Computed values

formula & symmetry & case & method & remark & result \\
\hline
YNbSi & I4/mmm & (100) surface, 3.9 Å film & HISS & doubtful: it includes the strain energy of another functional's geometry & specific surface energy 1.91 J m-2 \\
CaLaY$_{2}$Ru & No. 123 & $\mathrm{Ca_{La}}^{0}$, 30 atoms per supercell & HSE06 & - & average DOS within approximately ±0.4 eV of the Fermi level 0.753 states/eV per atom \\
RbLiO & Pnma & (010) surface, 8.7 Å film & EV93 & - & VBM depth below vacuum 2.27 eV \\
Ga$_{4}$AsSb$_{3}$ & No. 8 & - & r2SCAN & - & lattice parameter a 14.75 angstrom; cell length b 8.515 angstrom; c-axis length 7.358 angstrom \\